Calculated properties

formula, space group, system, functional, remark, result
ordered Sn₀.₃₇₅Ge₀.₆₂₅, Cm, -, HSE06, -, density of states within about 0.4 eV of the Fermi level 0.043 states/eV per atom
AuPt₂La₂, P4/mbm, -, v2-sregTM, -, density of states within about 0.4 eV of the Fermi level 0.563 states/eV per atom
Ca2Mg5As3N2, I4/mmm, "neutral Ca vacancy, 24-atom cell", SG4, -, density of states within about 0.4 eV of the Fermi level 0.583 states/eV per atom
V6RuCo, Pm-3, "Ni substituting for Co, 1 in 4", r2SCAN+rVV10, -, density of states within about 0.4 eV of the Fermi level 0.846 states/eV per atom
Ga₆Pd₄Ca, P-6m2, -, r2SCAN+D3(BJ)-ATM, -, density of states within about 0.4 eV of the Fermi level 0.337 states/eV per atom
VIr6Rh, P4/mmm, "Ta substituting for V, 1 in 4", r2SCAN, -, density of states within about 0.4 eV of the Fermi level 0.884 states/eV per atom
BaSrPtGe, R3m, "Ga substituting for Ge, 1 in 7", HSE06, -, density of states within about 0.4 eV of the Fermi level 0.594 states/eV per atom
D022 Ni₃W, -, "neutral V_Ni defect (site 1 of 2), simulation box of 36 atoms", r2SCAN, -, density of states within about 0.4 eV of the Fermi level 0.657 states/eV per atom
Ga₃In₂NiY₃, P31m, "Cd_Ga defect, 1 of 9 replaced", r2SCAN, -, density of states within about 0.4 eV of the Fermi level 0.357 states/eV per atom
AlRu₆Ti₅, Immm, -, r2SCAN+SOC, -, density of states within about 0.4 eV of the Fermi level 0.311 states/eV per atom
Al₉CuMo₂, P312, "neutral V_Al defect (site 3 of 4), simulation box of 36 atoms", r2SCAN, -, density of states within about 0.4 eV of the Fermi level 0.493 states/eV per atom
Al₂ScP₃, P-6m2, "neutral Al_Sc defect, simulation box of 24 atoms", LAK, -, density of states within about 0.4 eV of the Fermi level 0.160 states/eV per atom
AlCuPt₂, P4/mmm, "Sb_Cu defect, 1 of 8 replaced", PBEsol, -, density of states within about 0.4 eV of the Fermi level 0.281 states/eV per atom
ZnPd₃Sr₂Si₄, C222, -, BEEF-vdW, -, density of states within about 0.4 eV of the Fermi level 0.415 states/eV per atom
FeScSi, P4/nmm, -, LDA, -, density of states within about 0.4 eV of the Fermi level 0.806 states/eV per atom
Sc₂C, R-3m, "neutral V_C defect, simulation box of 36 atoms", PBEsol, "doubtful: the average over energy may be far from the value at the Fermi level itself, and can even change the other way", density of states within about 0.4 eV of the Fermi level 0.803 states/eV per atom
damiaoite (In₂Pt), -, "Ta_In defect, 1 of 16 replaced", r2SCAN+SOC, -, density of states within about 0.4 eV of the Fermi level 0.453 states/eV per atom
AlB2-type TiB₂, P6/mmm, "Pt_Ti defect, 1 of 8 replaced", OFR2, -, density of states within about 0.4 eV of the Fermi level 0.198 states/eV per atom
Ti₃TaSr₄O₁₂, Im-3m, "neutral V_O defect (next to 2 Ti), simulation box of 40 atoms", HISS, -, density of states within about 0.4 eV of the Fermi level 0.177 states/eV per atom
GaIn₄Te₃Se₂, Cm, "neutral V_Te defect (site 2 of 3), simulation box of 30 atoms", mBEEF, -, density of states within about 0.4 eV of the Fermi level 0.334 states/eV per atom
Bi₂Ni₃Se₂, I2₁3, "P_Se defect, 1 of 8 replaced", HSE06, -, density of states within about 0.4 eV of the Fermi level 0.239 states/eV per atom
Sn₃Pd₁₂Ta, P4/mmm, "Sb_Sn defect (site 2 of 2), 1 of 6 replaced", GAM, -, density of states within about 0.4 eV of the Fermi level 0.367 states/eV per atom
GaHf₂As₃, P-4m2, -, HLE17, -, density of states within about 0.4 eV of the Fermi level 0.394 states/eV per atom
Ti₂MgC, R-3m, -, TM, -, density of states within about 0.4 eV of the Fermi level 0.576 states/eV per atom
CrB-type ZrSi, -, -, r2SCAN+SOC, -, density of states within about 0.4 eV of the Fermi level 0.317 states/eV per atom
Fe₂USi₂, I4/mmm, "Mn_Fe defect, 1 of 10 replaced", PBEsol, -, density of states within about 0.4 eV of the Fermi level 1.274 states/eV per atom; spin polarisation near the Fermi level 23.78 %; net spin moment of the cell 2.916 μB; largest spin moment on one atom 0.845 μB
Nb2FeB2, P4/mbm, "neutral Fe-on-Nb antisite, 30-atom cell", optB86b-vdW, -, density of states within about 0.4 eV of the Fermi level 0.531 states/eV per atom; spin polarisation near the Fermi level 15.64 %; net spin moment of the cell 12.8 μB; largest spin moment on one atom 2.171 μB
Mo₂TiSi₂C₅, R3m, -, r2SCAN, -, density of states within about 0.4 eV of the Fermi level 0.367 states/eV per atom
ZnSrSb₂, P4/nmm, "neutral Sb_Zn defect, simulation box of 32 atoms", HSE06, doubtful, density of states within about 0.4 eV of the Fermi level 0.216 states/eV per atom
Hf5Zr2N7, I4/mmm, "C substituting for N (site 2 of 4), 2.86% C", r2SCAN, -, density of states within about 0.4 eV of the Fermi level 0.291 states/eV per atom
α-Sn, Fd-3m, "Pb_Sn defect, 1 of 32 replaced", LDA+SOC, -, density of states within about 0.4 eV of the Fermi level 0.106 states/eV per atom
AuSrSi, P-6m2, "Sn_Si defect, 1 of 8 replaced", PBEsol+SOC, -, density of states within about 0.4 eV of the Fermi level 0.524 states/eV per atom